{"compound": "SiGe5N8", "space_group": "Pm", "system": "+3.6% shear strain between [001] and [010]", "method": "evGW0@r2SCAN", "computed smallest direct gap [eV]": 4.818}
{"compound": "HgRb₂Cs₂Sb₂", "space_group": "R-3m", "method": "DFT (PBEsol)", "computed smallest direct gap [eV]": 0.945}
{"compound": "PbCdSTe", "space_group": "R3m", "method": "HSEsol", "computed smallest direct gap [eV]": 1.060}
{"compound": "InAl4P4Sb", "space_group": "Imm2", "system": "on the lattice of InAl4P4As", "method": "B1WC", "computed smallest direct gap [eV]": 1.163}
{"compound": "Ge₄SOTe₂", "space_group": "Fmm2", "method": "revTPSS", "computed smallest direct gap [eV]": 0.550}
{"compound": "NbHfSrNaO₆", "space_group": "F-43m", "system": "+1% biaxial strain parallel to (001)", "method": "PBE0@PBE", "computed smallest direct gap [eV]": 5.048}
{"compound": "Si", "space_group": "P43212", "method": "AM05", "computed smallest direct gap [eV]": 1.278, "lab value": "Si (Fd-3m): smallest direct gap = 3.4 eV (298 K, at Γ)"}
{"compound": "CF2OS", "space_group": "P21/c", "system": "-2.25% biaxial strain in the (010) plane, other dimensions held", "method": "r2SCANh", "computed smallest direct gap [eV]": 4.649}
{"compound": "La₂RbCsO₄", "space_group": "P-6m2", "system": "uniaxial strain ε = -1% along [1-100]", "method": "DD-RSH-CAM", "computed smallest direct gap [eV]": 5.668, "median of the energy distribution of optical transitions [eV]": 11.53}
{"compound": "Au₂KP", "space_group": "I-42d", "system": "+1.5% (001) biaxial strain, out-of-plane dimension fixed", "method": "r2SCAN meta-GGA", "remark": "doubtful", "computed smallest direct gap [eV]": 1.100}
{"compound": "Ga₄BaO₇", "space_group": "Pmn2₁", "system": "+1% (001) biaxial strain, out-of-plane dimension fixed", "method": "DD-r2SCANH", "computed smallest direct gap [eV]": 6.120}
{"compound": "AlGa₃TeSe₃", "space_group": "P3m1", "system": "+1% biaxial strain parallel to (0001)", "method": "HSE06+D3", "computed smallest direct gap [eV]": 1.197, "strain energy [meV atom⁻¹]": 1.611, "mean in-plane stress σ∥ (positive = tensile) [GPa]": 1.057}
{"compound": "Y4N2STe2", "space_group": "C2/m", "system": "-1.6% uniaxial strain along [001]", "method": "SG4", "computed smallest direct gap [eV]": 0.871}
{"compound": "C6H4S4", "space_group": "P-1", "system": "at 0.5 GPa", "method": "MGGAC", "computed smallest direct gap [eV]": 2.180}
{"compound": "SrBa₄Te₅", "space_group": "R-3m", "method": "HSE06 hybrid DFT", "computed smallest direct gap [eV]": 2.823}
{"compound": "Zn₄S₃Se", "space_group": "P-4m2", "method": "B3PW91", "computed smallest direct gap [eV]": 3.358}